First-principles data

| Compound | Case | Functional | Remark | Result |
|---|---|---|---|---|
| Rh/Rh(111), single adatom at a B-type step with alternating Rh and Sn edge atoms | - | PBEsol | the adatom is metastable, as it's lower once it enters or rearranges the surface; the added element's arrangement is assumed | energy at the step's foot relative to the terrace -0.988 eV |
| SiI3OH(ads) → SiI2OH(ads) + I(ads) on Si-terminated tetragonal WSi2(112) | - | harmonic transition-state theory on r2SCAN+rVV10//rev-vdW-DF2 | the same calculation in rev-vdW-DF2 missed its lab check on barriers | log10 of the forward rate constant in s⁻¹ (200 °C) 9.8; log10 of the forward rate constant in s⁻¹ (300 °C) 10.4; log10 of the forward rate constant in s⁻¹ (400 °C) 10.8; log10 of the backward rate constant in s⁻¹ (300 °C, per site at unit coverages) -5.7; log10 of the reaction probability per collision from the gas (300 °C) -0.5 |
| gas-phase reaction GeCl4 + H2S → GeCl3(SH) + HCl | - | transition-state theory on r2SCAN-D4//PBE0-D3(BJ) | not checked against measurements; the barrier from the reactants' complex may be much higher | log10 of the rate per molecule in s⁻¹ under 100 Pa of the co-reactant (200 °C) -8.9; log10 of the rate per molecule in s⁻¹ under 100 Pa of the co-reactant (300 °C) -6.8; log10 of the rate per molecule in s⁻¹ under 100 Pa of the co-reactant (400 °C) -5.3 |
| ZrO2 (polar orthorhombic Pca2₁) doped with Al on 6.25% of the cation sublattice and charge-balanced by vacancies on 1.56% of O sites | (111)-oriented film at -1% biaxial strain, single Zr30Al2O63 special quasirandom structure, lowest unconstrained polarization-switching path found for 32 formula units | PBEsol | not checked against measurements; the polar phase is strongly distorted | switching barrier 16.2 meV per formula unit |
| gaseous TaCl2I | name: dichloroiodotantalum | ωB97M-V//ωB97X-D3(BJ) | a ground state's spin is unsure | ground-state spin multiplicity 3 |
| aqueous Si-H bond oxidation with AcOOH as the oxidant in the Si(GeH3)(SiH3)(OH)-H cluster used to model SiGe | 1 M etchant, +3 explicit H2O, multi-step oxidation | r2SCAN-D4/SMD//B3LYP-D4 | this method missed its lab check; in ωB97M-V/SMD it lies below a neighboring minimum, so is no barrier from that side | Gibbs energy of the first transition state relative to the separated reactants (Si-O forms and 2 H transfers, 25 °C) 57.2 kJ/mol; Gibbs energy of the second transition state relative to the separated reactants (2 H transfers, 25 °C) 57.9 kJ/mol |
| a stack of WS2, MoS2 and WS2 (bottom to top) in AbA BaB AbA stacking | sites lettered from the bottom, anions in capitals, strained to a common lattice | r2SCAN+rVV10 | not checked against measurements | share of the conduction band minimum on layer 2 from the bottom 100 %; share of the conduction band minimum on layer 3 from the bottom 0.00 % |
| non-crystalline In–Ga–Zn oxide with [In]:[Ga]:[Zn] = 1:3:2 | O atom (bonded to 2 Ga and 1 Zn; 3.79 Å from the defect) at interstitial H (charge -1; as a hydroxyl; nearest metals Zn at 2.4 Å, Zn at 2.5 Å, Zn at 2.8 Å, In at 2.9 Å and Ga at 2.9 Å) | r²SCAN | such values missed their lab check; a learned potential made the glass; metals trap two of the electrons, and in HSE06 such forms are almost never as stable as charge +1 | quadrupole coupling C_Q of ¹⁷O 4.51 MHz; field-gradient asymmetry η 0.44 |